According to r2SCAN+rVV10, Ba2Sr2ZnTiSb2O12 (R-3) has a shear modulus of elasticity of 87 GPa and an elastic modulus of 221 GPa.

At the r2SCAN meta-GGA level, wurtz-stannite Cu2CdSiS4 shows a shear modulus of elasticity of 31 GPa and an elastic modulus of 82 GPa.

At the r2SCAN+rVV10 level, VF4 (P21/c) shows a shear modulus of elasticity of 24 GPa and an elastic modulus of 56 GPa.

According to r2SCAN+rVV10, CsKPtTe3 (P-1) has a shear modulus of elasticity of 7 GPa and an elastic modulus of 18 GPa.

At the r2SCAN+rVV10 level, Sr4Th8Sn3Bi4Sb5 (P3m1) shows a shear modulus of elasticity of 33 GPa and an elastic modulus of 83 GPa.

According to r2SCAN+rVV10, ZnIn2GeP4 (I-42m) has a shear modulus of elasticity of 41 GPa and an elastic modulus of 105 GPa.

At the r2SCAN+rVV10 level, LiGaSn2O6 (Pnn2) shows a shear modulus of elasticity of 85 GPa and an elastic modulus of 218 GPa.

According to r2SCAN meta-GGA, Ti2NbRh2Au2 (I4/mmm) has a shear modulus of elasticity of 54 GPa and an elastic modulus of 148 GPa.

According to r2SCAN meta-GGA, MgHf2TiN4 (P-3m1) has a shear modulus of elasticity of 189 GPa and an elastic modulus of 454 GPa.

According to r2SCAN meta-GGA, Hf2AsTe (P63/mmc) has a shear modulus of elasticity of 48 GPa and an elastic modulus of 126 GPa.

According to r2SCAN meta-GGA, YPd5Hg2 (I4/mmm) has a shear modulus of elasticity of 40 GPa and an elastic modulus of 110 GPa.

At the r2SCAN meta-GGA level, Heusler Co2NbAl (Fm-3m) shows a shear modulus of elasticity of 111 GPa and an elastic modulus of 281 GPa.

According to r2SCAN meta-GGA, MnFe3Al4 (I4/mmm) has a shear modulus of elasticity of 57 GPa and an elastic modulus of 148 GPa.

At the r2SCAN meta-GGA level, palladium monoselenide (PdSe) (R-3m) shows a shear modulus of elasticity of 17 GPa and an elastic modulus of 46 GPa.

According to r2SCAN+rVV10, HfNb3Se2 (P21/m) has a shear modulus of elasticity of 50 GPa and an elastic modulus of 125 GPa.

At the r2SCAN meta-GGA level, LiCu4Sb (F-43m) shows a shear modulus of elasticity of 59 GPa and an elastic modulus of 148 GPa.

At the r2SCAN+rVV10 level, Ca2Cd2As2S (R-3m) shows a shear modulus of elasticity of 36 GPa and an elastic modulus of 89 GPa.

According to r2SCAN+rVV10, Bi6Zn2Te4Se2S5 (P-3m1) has a shear modulus of elasticity of 18 GPa and an elastic modulus of 47 GPa.

According to r2SCAN+U, Ni17V12O48 (C2/m) has a shear modulus of elasticity of 61 GPa and an elastic modulus of 158 GPa.

At the r2SCAN meta-GGA level, HfAl8C7 (R3m) shows a shear modulus of elasticity of 100 GPa and an elastic modulus of 251 GPa.

At the r2SCAN meta-GGA level, hafnium digermanide (HfGe2) (Fddd) shows a shear modulus of elasticity of 88 GPa and an elastic modulus of 214 GPa.

According to r2SCAN meta-GGA, AcNb3O9 (Pna21) has a shear modulus of elasticity of 74 GPa and an elastic modulus of 194 GPa.

According to r2SCAN meta-GGA, KFe4B4 (P42/n) has a shear modulus of elasticity of 107 GPa and an elastic modulus of 257 GPa.

At the r2SCAN+rVV10 level, ordered InSe0.5S0.5 (R3m) shows a shear modulus of elasticity of 16 GPa and an elastic modulus of 41 GPa.

According to r2SCAN+rVV10, Cu2ZnSiTe4 (Pmn21) has a shear modulus of elasticity of 28 GPa and an elastic modulus of 73 GPa.

According to r2SCAN meta-GGA, Ba8Ru7O24 (R-3m) has a shear modulus of elasticity of 54 GPa and an elastic modulus of 140 GPa.

According to r2SCAN+rVV10, potassium metaantimonate (KSbO3) (Pm-3m) has a shear modulus of elasticity of 133 GPa and an elastic modulus of 315 GPa.

At the r2SCAN+rVV10 level, In7Ga5S18 (Cm) shows a shear modulus of elasticity of 18 GPa and an elastic modulus of 46 GPa.

At the r2SCAN meta-GGA level, Mg5CdSn6As12 (I-4) shows a shear modulus of elasticity of 25 GPa and an elastic modulus of 65 GPa.

According to r2SCAN meta-GGA, PrPd3Be2 (C2/m) has a shear modulus of elasticity of 41 GPa and an elastic modulus of 110 GPa.

At the r2SCAN meta-GGA level, vaterite LuBO3 (C2/c) shows a shear modulus of elasticity of 109 GPa and an elastic modulus of 275 GPa.

According to DFT (PBEsol), Na3LiNb4O12 (R-3) has a shear modulus of elasticity of 36 GPa and an elastic modulus of 93 GPa.